HfBe (space group Cmcm, no. 63)
functional: r2SCAN
net magnetic moment: 0.15 μB/atom

C₃₀H₂₄N₄ (space group P1̄, no. 2)
functional: r²SCAN+rVV10
electron mass (at 18° from [10−1]): 13 m_e
electron mass (at 25° from [1−11]): 18 m_e
electron mass (at 7° from [110]): 24 m_e

C₁₆H₁₄S₄ (space group P2₁/c, no. 14)
functional: r²SCAN+rVV10
electron density of states mass: 3.2 m_e
effective density of conduction states at 300 K: 1.4e+20 per cm³
distance to the next conduction band: 0.00 eV
hole mass: 5.6 m_e
hole density of states mass: 5.3 m_e
effective density of valence states at 300 K: 3.1e+20 per cm³

FrLiLa2O4 (space group Cmcm)
functional: r2SCAN
electrons per atom (filled shells, La 5d): 1.3
band centre from the valence band top (filled shells, La 5d): -1.59 eV
electrons per atom (filled shells, La 4f): 0.2
band centre from the valence band top (filled shells, La 4f): -0.80 eV
electrons per atom (filled shells, O 2p): 4.9
band centre from the valence band top (filled shells, O 2p): -1.07 eV

CaMg6NiO8 (space group P4/mmm)
functional: r²SCAN+U
calculated band gap: 3.61 eV

Na₅Ca₂Fe₃(PO₄)₆ (space group P1, no. 1)
functional: r²SCAN+U
electrons per atom (filled shells, Fe 3d): 5.6
band centre from the valence band top (filled shells, Fe 3d): -5.80 eV
electrons per atom (filled shells, P 3p): 1.0
band centre from the valence band top (filled shells, P 3p): -4.83 eV
electrons per atom (filled shells, O 2p): 5.1
band centre from the valence band top (filled shells, O 2p): -2.61 eV

ScMgIn (space group P6₃/mmc, no. 194)
functional: r2SCAN
interband ε2 (3 eV): 14
interband ε2 (5 eV): 11

Pd₂ZnIn (space group Fm3̄m, no. 225)
functional: r2SCAN
bulk modulus: 146 GPa

AlSbSeCl4 (space group I-4)
functional: r²SCAN+rVV10
electrons per atom (filled shells, Cl 3p): 5.5
band centre from the valence band top (filled shells, Cl 3p): -2.12 eV

CeVBr₆ (space group C2/m, no. 12)
functional: r²SCAN+U+rVV10
electron mass (along [101]): 4.7 m_e

SrTeO₄ (space group Pbcn, no. 60)
functional: r²SCAN+SOC
valence spin splitting: 0.00 meV
valence spin splitting coefficient α: 0.00 eV Å
conduction spin splitting: 0.00 meV
conduction spin splitting coefficient α: 0.00 eV Å

KLi₃Ca₄Cl₁₂ (space group Im3̄, no. 204)
functional: r²SCAN+rVV10
mean electron effective mass: 0.46 m_e

Zr2VPtN (space group P4/mmm)
functional: r2SCAN
interband ε2 (3 eV): 14
interband ε2 (5 eV): 10

Sr2NiSbN (space group P4/mmm)
functional: r2SCAN
colour CIELAB (L*): 73
colour CIELAB (a*): -3
colour CIELAB (b*): 11
colour CIELAB (C*): 11

Y₁₂Co₅Ag (space group Immm, no. 71)
functional: r2SCAN
nearest neighbours (Co–Co): 2.16 Å
nearest neighbours (Y–Co): 2.77 Å
nearest neighbours (Y–Ag): 3.34 Å

K₃Tl₂AgCl₆ (space group C2/m, no. 12)
functional: r²SCAN+rVV10
electron density of states mass: 0.74 m_e
effective density of conduction states at 300 K: 1.6e+19 per cm³
distance to the next conduction band: 0.86 eV
hole mass: 25 m_e
hole density of states mass: 16 m_e
effective density of valence states at 300 K: 1.5e+21 per cm³